Simulation summary

cubic diamond (C), complex formed by magnesium at a substitutional site and germanium at a substitutional site, net spin 1 μB at charge -1 and 0 μB at charge -2 by HISS + one-dimensional multiphonon theory with HSE06 coupling (remark: it has rearranged away from the named sites; the pair isn't bound at some charges; such values missed their lab check badly, and real capture can be far faster) -> σ_n (direct multiphonon, 300 K, q = -1) 8.3e-19 cm²
intact Si-O bond near the interface of m-HfO2(001) on amorphous SiO2, 0.6 Å into the amorphous SiO2 from interface 1, total charge 0, reaction: Si-O + HF → Si-F + H-O by r2SCAN+rVV10 + transition-state theory with a kT/h prefactor (remark: one path at one site in one model; the bonds that change differ from those named; an end point may not be fully relaxed; not checked against measurements) -> log₁₀ of the forward reaction rate (s⁻¹) including zero-point energy at 125 °C -6.9, log₁₀ of the forward reaction rate (s⁻¹) including zero-point energy at 400 °C 1.4
rutile TiO2, complex formed by a magnesium-on-titanium substitution and an aluminum-on-titanium substitution, charge 0, spin 1/2, about C1 symmetry, nucleus: Mg with 6 O at 1.99 to 2.29 Å, part of the defect, 2.98 Å from the atom with the most spin by DD-PBE0 on HSE06 geometries (remark: a lower, rearranged state exists) -> ²⁵Mg nuclear quadrupole coupling constant 8.51 MHz, local spin population from Voronoi analysis 0.006 electrons
initially bare Si(111), with adatoms and rest atoms (2×2), after adsorbing 19.5 F per nm², 1.53 nm² cell by r2SCAN+rVV10 (remark: a rebuilt layer, which a real surface needn't reach; from a provisional projection) -> average F–Si ICOHP of added F bonded to 1 Si -8.61 eV, mean fluorine–silicon bond order (ICOBI) for added fluorine bound to 1 Si 0.68
zinc-blende ZnS(110), with one H2S for each top Zn, a third of them split into SH and H, band of the bend of SH bonded to Si and Zn (mixed with the rock of CH3 bonded to Si; the higher in wavenumber of 2 such; one mode per cell) at the reacting site after the step S-H* + SiMe3(NMe2) → S-SiMe3* + HNMe2, 1.2 nm² cell by r2SCAN+rVV10 (remark: the product may have lower forms) -> proportion of the band due to the named motion 64 %
excess bromine atom in a-WSi2, in one cell, at the highest saddle of the easiest endless path, with nearby atoms Si 2.40, W 2.48, Si 2.50, Si 2.57, Si 2.72 Å away, without zero-point energy by RPBE on rescaled r2SCAN geometries (remark: not checked against measurements; for H in metallic glasses such barriers are mostly above the measured ones; a learned potential made the glass) -> activation energy for permeation per atom relative to Br2 gas 5.21 eV
amorphous In-Ga-Zn-O (In:Ga:Zn = 1:1:2), interstitial H (charge 0; as H on metal; nearest metals Zn at 1.7 Å, Zn at 2.3 Å, In at 2.7 Å, Ga at 2.7 Å and Zn at 3.0 Å) by hybrid DFT (HSE06) (remark: not checked against measurements; a learned potential made the glass) -> E(q) − ½[E(q−1) + E(q+1)], positive when this form is never stable, hydride only at -1 1.79 eV
TaN in #189, vacancy-mediated hafnium diffusion, on Ta's site, paired with a vacancy of Ta, rich limits set by the pure elements or spontaneous vacancies, ignoring other compounds by PBEsol on r2SCAN geometries (remark: the same calculation in r2SCAN missed its lab check; may not be converged with the cell's size; diffusion in real samples may be far faster) -> activation energy for diffusion including vacancy formation in the tantalum-rich limit 6.81 eV, activation energy for diffusion including vacancy formation in the nitrogen-rich limit 4.13 eV
pristine (-111) facet of m-ZrO2, F atom (bonded to S; one of 5 alike) of intact adsorbed SF6, coverage 0.75 per nm² by r2SCAN on r2SCAN+rVV10 geometries (remark: less sure, as electrons probably drifted into a level that the hole pulls down) -> Bader charge on core-ionised F, counting the hole's positive charge 0.06 e, Bader electrons gained by the adsorbate upon core-hole creation (overestimates the charge transfer) 0.18
amorphous InGaZnO4 cooled from the melt at 3 K/ps, Zn atom (bonded to 4 O; to 5 O without the defect; 3.64 Å from the defect) at interstitial H (charge -1; as H on metal; nearest metals Ga at 1.8 Å, In at 1.9 Å, Ga at 2.6 Å, In at 2.8 Å and Zn at 3.5 Å) by LAK on r2SCAN geometries (remark: such values missed their lab check; a learned potential made the glass; usually not the lowest form at this charge; includes a lasting rearrangement of the glass) -> QCC C_Q for Zn-67 -28.7 MHz
amorphous SiO2 with 4.1 OH per nm², gain peak (mostly the O-H stretch of hydrogen-bonded OH bonded to Si; the higher in wavenumber of 2 such) in the infrared difference spectrum (after less before, reacting groups only, field normal to the surface, 20 cm-1 line width) of the step O-H* + Si(nPr)(OMe)3 → O-Si(OMe)3* + C3H8, 1.5 nm² cell by r2SCAN+rVV10 (remark: not checked against measurements; one small patch, and a learned potential made the glass; the product may have lower forms) -> per-cell gain in infrared absorption intensity, given as that of one equally tall line 100 km/mol
ligand redistribution SiH2ClCH3(g) + Al(CH3)3(g) → SiH2(CH3)2(g) + Al(CH3)2Cl(g) by r2SCAN-D4//ωB97X-D3(BJ) (remark: not checked against measurements) -> enthalpic barrier at 298 K from infinitely separated reactants along the singlet reaction path 65.3 kJ/mol
AlN, complex formed by a nitrogen vacancy and an yttrium-on-aluminum substitution, charge +2, spin 1/2, about Cs symmetry, nucleus: Y with 4 N at 2.14 to 2.83 Å, part of the defect, 3.16 Å from the atom with the most spin by DD-PBE0 on HSE06 geometries -> local spin population from Voronoi analysis 0.205 electrons
Al-doped MgZnO2 (Pmc2₁) with 3.12% of the Mg sites replaced by Al (6.6×10²⁰ cm⁻³), ordered alloy, periodic array of neutral dopants, at the undoped r2SCAN lattice, no spin-orbit coupling by DFT (r2SCAN) (remark: the same calculation in HSE06 missed its lab check) -> a-axis optical mass m*_opt (undoped host, rigid bands, same electron concentration) 0.429 m_e, b-axis optical effective mass of the pure host with the Fermi level rigidly shifted to give the same electron density 0.448 m_e, m_opt,∥c (undoped host, RBA, matched electron concentration) 0.439 m_e
Ta2C in #164, interstitial vanadium atom by RPBE on r2SCAN geometries (remark: not checked against measurements) -> dissolution energy of V, referenced to bulk V 5.49 eV
aminated m-HfO2(001) (3.8 μ-NH2 nm⁻², 3.8 μ-OH nm⁻²), F atom (bonded to Si; one of 2 alike) of intact adsorbed SiF4, coverage 0.95 per nm² by r2SCAN ΔSCF on r2SCAN+rVV10 geometries (remark: its lab check passed, but had no case like this; the surface is metastable, as it has a lower form) -> binding energy E_b of the fluorine 1s level with respect to the vacuum level of the surface without adsorbates (calibrated to one measured line) 689.96 eV